Computed values

formula & space group & functional & result \\
\hline
thallium rhenium fluoride (TlReF6) & R-3m, #166 & r²SCAN & me* (DOS) 4.7 mₑ; effective density of states in the conduction band at room temperature 2.6e+20 cm⁻³; separation between the lowest conduction band and the next one of the same spin 2.87 eV; energy separation to the opposite-spin conduction band minimum 0.85 eV; hole effective mass 8.3 mₑ; hole DOS mass mdh 12 mₑ \\
titanium ruthenium sulfide (Ti4RuS8) & C2/m, #12 & r²SCAN & partial DOS of Ti 3d states at EF per eV and Ti atom 0.92; partial DOS of Ru 4d states at EF per eV and Ru atom 0.62; partial DOS of S 3p states at EF per eV and S atom 0.097 \\